First-principles data

Sc2AlN3 in Cmc2_1, Pb(Al) defect, 1 in 6 by PBE => net spin magnetisation per cell 0.926 μ_B, maximum local spin moment 0.102 μ_B
RbCl in R-3m, Se substituting for Cl, under +1% of biaxial strain in the (111) plane, 1 in 16 by PBE+D3(BJ) => net spin magnetisation per cell 1 μ_B, maximum local spin moment 0.916 μ_B
ordered Hf0.5Zr0.5SiO4 in I-4m2, Al(Si) defect (site 1 of 2), 1 in 6 by PBE (remark: doubtful: the moment doesn't fit the electron count, so bands are partly filled on this k-mesh) => net spin magnetisation per cell 0.759 μ_B, maximum local spin moment 0.077 μ_B
willemite-II Si3N4 in I-43d, neutral Si vacancy, 28-atom cell by PBEsol+D3 => net spin magnetisation per cell 4 μ_B, maximum local spin moment 0.610 μ_B
GeSi2 in P3m1, Al(Ge) defect (site 2 of 2), 1 in 8 by PBEsol (remark: doubtful) => net spin magnetisation per cell 0.000 μ_B, maximum local spin moment 0.000 μ_B
Zr3Si3N8 in R3, neutral V(N) defect (next to 1 Si), 28-atom cell by PBEsol => net spin magnetisation per cell 1 μ_B, maximum local spin moment 0.217 μ_B
Al3BN4 in P-42m, neutral Li(i) defect, under +2.4% of biaxial strain in the (001) plane, 32-atom cell by r2SCAN => net spin magnetisation per cell 1 μ_B, maximum local spin moment 0.185 μ_B
InGa2N3 in P6_3mc, neutral V(Ga) defect (site 1 of 2), 36-atom cell by PBEsol (remark: doubtful: the moment doesn't fit the electron count, so bands are partly filled on this k-mesh) => net spin magnetisation per cell 2.261 μ_B, maximum local spin moment 0.482 μ_B
Al3PAs2 in I-4m2, neutral Al(As) defect, 30-atom cell by PBEsol => net spin magnetisation per cell 2 μ_B, maximum local spin moment 0.192 μ_B
Ga2AlN3 in P3m1, C(N) defect (site 1 of 6), 5.56% C by LDA (remark: doubtful) => net spin magnetisation per cell 0.000 μ_B, maximum local spin moment 0.000 μ_B
h-magnesia in P6_3/mmc, neutral V(Mg) defect, 32-atom cell by mBJ => net spin magnetisation per cell 2 μ_B, maximum local spin moment 0.562 μ_B
InGaPAs in P3m1, Ge substituting for Ga (next to 4 As), 1 in 9 by PBEsol (remark: doubtful) => net spin magnetisation per cell 0.248 μ_B, maximum local spin moment 0.034 μ_B
Al3PAsSb in P3m1, neutral As vacancy, 24-atom cell by PBEsol (remark: doubtful) => net spin magnetisation per cell 0.333 μ_B, maximum local spin moment 0.023 μ_B
alpha-cristobalite silicon dioxide, neutral H(i) defect, 24-atom cell by SCAN => net spin magnetisation per cell 1 μ_B, maximum local spin moment 0.379 μ_B
GaB2As3 in P3m1, C(B) defect (site 1 of 2), 1 in 8 by PBE0 (remark: doubtful) => net spin magnetisation per cell 0.500 μ_B, maximum local spin moment 0.108 μ_B
Ge2N2O in Cm, P(O) defect, 1 in 6 by PBE => net spin magnetisation per cell 1 μ_B, maximum local spin moment 0.880 μ_B
ordered Sc0.625Al0.375N in P-6m2, C(N) defect (site 1 of 5), 4.17% C by PBEsol (remark: doubtful) => net spin magnetisation per cell 0.125 μ_B, maximum local spin moment 0.047 μ_B
In7Te10 in R32, neutral V(In) defect (site 3 of 3), 34-atom cell by PBEsol (remark: doubtful) => net spin magnetisation per cell 0.496 μ_B, maximum local spin moment 0.049 μ_B
In3ScAl2N6 in P31m, Hg(In) defect, 1 in 9 by PBE => net spin magnetisation per cell 0.999 μ_B, maximum local spin moment 0.177 μ_B
Cs2SiAs2 in Ibam, Sn(As) defect, 25% Sn by r2SCAN => net spin magnetisation per cell 1 μ_B, maximum local spin moment 0.198 μ_B
In4Al2As3Sb3 in P3m1, neutral V(In) defect (site 3 of 4), 36-atom cell by PBEsol (remark: doubtful) => net spin magnetisation per cell 0.339 μ_B, maximum local spin moment 0.051 μ_B
4H-germanium in P6_3/mmc, In(Ge) defect (site 2 of 2), 12.5% In by r2SCAN (remark: doubtful) => net spin magnetisation per cell 0.165 μ_B, maximum local spin moment 0.035 μ_B
InGaAlP3 in P3m1, Ge(In) defect, 1 in 4 by PBE (remark: doubtful) => net spin magnetisation per cell 0.362 μ_B, maximum local spin moment 0.044 μ_B
hafnium dioxide in Pbca, N(O) defect (4-fold site), 1 in 32 by r2SCAN => net spin magnetisation per cell 1 μ_B, maximum local spin moment 0.584 μ_B